Simulation summary

With PBE, we obtain for a vacancy-ordered double perovskite Rb2WCl6(111) slab (space group Fm-3m) (film 5.7 angstroms in thickness) (remark: doubtful: it includes the strain energy of another functional's geometry) a specific surface energy of 0.06 J/m^2.
With PET-OMAD-S (machine-learned potential), we obtain for an antifluorite dimagnesium germanide(111) slab (space group Fm-3m) (film 11.0 angstroms in thickness) a specific surface energy of 0.64 J/m^2.